DFT results

CaLa2Pt2 [Cmmm]; r2SCAN+rVV10; heat of formation: -0.96 eV atom⁻¹
Ag$_{2}$WS$_{4}$ [I$\bar{4}$2m]; r2SCAN+rVV10; V/N: 23.9 Å3/atom
30-µm-thick zinc-blende GaN drift layer with a doping concentration of 2×10¹⁵ cm⁻³; Band-to-band tunnelling model with HSE06 gap and PBE momentum matrix elements (remark: an upper limit); common logarithm of the tunnelling current at the onset of breakdown: -20 A/cm²
Pd$_{3}$H$_{4}$ [Fm$\bar{3}$m]; r2SCAN+rVV10; mass density: 7.74 g/cm³; cohesive energy of the solid: 3.21 eV atom⁻¹; density of states at the Fermi level: 0.214 per eV per atom
BaPb$_{2}$O$_{5}$ [C2/c]; r2SCAN+rVV10; V/N: 16.7 Å3/atom
+2% strained Pd$_{3}$Rh/Pt(111) surface at 200 °C; VASP (RPBE); d-band centre (ε$_{d}$): -1.64 eV; energy of the most favorable exchange with the second layer: -0.33 eV; adsorption energy of CO: -1.92 eV; atop M–CO stretch frequency: 511 cm^-1; ν(C–O) of atop CO: 2023 cm^-1
ThNCl(001) slab [P4/nmm]; r2SCAN+rVV10; VBM depth below vacuum (semi-local functional): 6.00 eV; EA (semi-local DFT): 3.29 eV
H–Si(NH)–O–Si(O)(O)–OCH$_{3}$ dimer under +2% strain; DFT-PBE; ΔE(strain + steric): 1.01 eV per dimer; ionisation potential: 3.82 eV
W2CO2 [R-3m]; DFT-r2SCAN; heat of formation: -1.17 eV atom⁻¹
CdPt$_{3}$O$_{6}$ [Cmmm]; DFT-r2SCAN; V/N: 11.7 Å3/atom
KThPt$_{2}$ [Pmmn]; DFT-r2SCAN; mass density: 10.19 g/cm³; cohesive energy of the solid: 5.37 eV atom⁻¹; density of states at the Fermi level: 0.387 per eV per atom
HfO2: polar orthorhombic HfO2 with 1 N and 3 H added, and 1 O removed, in charge state −1, structure 1bbda4; DFT-r2SCAN; net change in energy since the start: -0.45 eV
AlP/SiGe$_{3}$ (ε = −0.76%, cation-first stacking, Sb–Zn pairs); HSE06 with PBE spin-orbit shift and PBE potential alignment (remark: positive if it keeps its carrier in the second material); VBO: 1.09 eV; conduction-band discontinuity ΔE$_{C}$: 0.148 eV
Cs2PdBr4 [I4/mmm], (100) surface; r2SCAN+rVV10; surface energy σ: 0.20 J m⁻²
UNpO$_{6}$ [Fmmm]; DFT-r2SCAN (remark: the magnetic order is undecided); largest atomic magnetic moment: 0.92 μB; saturation magnetisation μ_0M_s: 0.08 T; magnetic energy difference ΔE = E$_{other}$ − E$_{FM}$ (lowest-energy other order): 0.0 meV per magnetic atom
LiCrGeO$_{4}$ [P2/m]; r2SCAN+U; mass density: 5.23 g/cm³; decomposition energy (negative if stable): 150 meV atom⁻¹; vs expt.: LiCrGeO4 (spinel, Fd-3m): density = 4.72 g/cm³ (X-ray density)
10 µm thick 3C-C layer with a doping concentration of 7 × 10¹⁵ cm⁻³; PBE electron-phonon scattering with PBE bands corrected to HSE06, in an energy-diffusion equation; electron drift velocity v$_{n}$ at electrical breakdown: 1.76 10⁷ cm/s
La$_{2}$PdAu [Pmma]; DFT-r2SCAN; mass density: 9.04 g/cm³; decomposition energy (negative if stable): 3 meV atom⁻¹; cohesive energy of the solid: 4.72 eV atom⁻¹; density of states at the Fermi level: 0.78 per eV per atom
CsCu$_{3}$O$_{2}$ [P$\bar{3}$m1]; DFT-HSE06; computed E$_{g}$ (direct): 3.00 eV
KLaO2 [R-3m]; DFT-r2SCAN; mass density: 4.70 g/cm³; decomposition energy (negative if stable): -112 meV atom⁻¹; cohesive energy of the solid: 5.48 eV atom⁻¹; vs expt.: density = 4.72 g/cm³ (α-NaFeO2 type, X-ray density)
Li3N [Pm-3m]; r2SCAN+rVV10; mass density: 1.01 g/cm³; decomposition energy (negative if stable): 15 meV atom⁻¹; cohesive energy of the solid: 2.86 eV atom⁻¹; vs expt.: Li3N (P6/mmm): density = 1.28 g/cm³
Cs$_{2}$PdF$_{4}$ [I4/mmm]; DFT-HSE06; computed band gap: 4.57 eV
SnSiO$_{3}$ [R$\bar{3}$]; r2SCAN+rVV10; heat of formation: -2.36 eV atom⁻¹
MoC-gated HfO$_{2}$/SiO$_{2}$ (1.8 nm/0.7 nm) dielectric stack with 2 Al on cap-plane sites; our DFT code (LDA); Vth: -0.0232 V; decimal logarithm of the gate-oxide leakage current density: -2.50 A/cm²; sheet carrier concentration in the channel: 11.5 10¹²/cm²; effective work function φ$_{eff}$: 4.18 eV; interfacial work of separation: 6.12 J m⁻²
AcGaO$_{3}$ [R$\bar{3}$c], neutral Vac$_{O}$, O-rich regime; DFT-r2SCAN; defect formation enthalpy ΔH$_{f}$: 5.67 eV
700 °C-grown Si with 10^18.5/cm³ B doping; VASP (PBEsol); log10 hole carrier concentration (cm-3): 18.50; acceptor binding energy: 0.0263 eV; μ − μ$_{sat}$: -0.137 eV
Rb$_{2}$BaCaF$_{6}$ [P2$_{1}$]; DFT-r2SCAN; heat of formation: -3.64 eV atom⁻¹
BaNi$_{2}$Zn [R$\bar{3}$m]; DFT-r2SCAN; V/N: 20.6 Å3/atom
RbGaMo$_{2}$O$_{8}$ [P$\bar{3}$m1]; DFT-r2SCAN; optical dielectric constant calculated with r2SCAN: 2.97
RhPd$_{2}$AuBe$_{2}$ [P4/mmm]; DFT-PBEsol; magnetic moment per atom: 0.00 μB/atom
Y2SbTe [P4/mmm]; DFT-r2SCAN; heat of formation: -1.51 eV atom⁻¹
ThGeSe [P2$_{1}$/m]; r2SCAN+rVV10; heat of formation: -1.45 eV atom⁻¹